First-principles data

Crystal & Symmetry & Functional & Interband ε2 (3 eV) & Interband ε2 (5 eV) \\
\hline
Ca$_{4}$PdAg intermetallic & C2/c & DFT (r2SCAN) & 2.9 & 2.8 \\